First-principles data

compound	symmetry	case	method	remark	result	measured
Ru2IrNiSi8	R3m	at a pressure of 10 GPa	PET-OMAD-S (machine-learned potential)	-	volume 13.7 Å³/atom	-
W6Mo	Fmmm	-	PET-OMat-S (machine-learned potential)	-	bulk modulus 287 GPa	-
CsCl-type LiAu	Pm-3m	-	SCAN	doubtful: it includes the strain energy of another functional's geometry	formation energy -0.62 eV/atom	-
ZrHfSe4	P4/mmm	-	PBE	-	volume 23.7 Å³/atom	-
H2CdO2	-	2D sheet, -1% equibiaxial in-plane strain	r2SCAN	-	energy relative to the unstrained cell 1.325 meV/atom; mean in-plane stress, positive in tension -0.728 N/m	-
Sc2InN3	P-3m1	-	GLLB-SC	-	hole mass (harmonic mean over directions) 0.508 m_e	-
Ga2PSb	R3m	-	PBEsol	-	formation energy -0.18 eV/atom	-
SnCN2H5Cl3	Amm2	-	PBE+D3	-	volume 16.4 Å³/atom	-
wurtzite magnesium telluride	-	-	LDA	-	theoretical band gap 2.27 eV	band gap 3.49 eV (β, wurtzite, direct)
Pb2MnS3	C2/m	(100)-plane biaxial strain: +1.6%	PBEsol	-	magnetic moment 0.00 μB/atom	-
Y2TaPO8	Cm	-	PBEsol	doubtful: it includes the strain energy of another functional's geometry	formation energy -2.98 eV/atom	-
PbGeZr2O6	P4/mmm	-	PBEsol	-	formation energy -2.30 eV/atom	-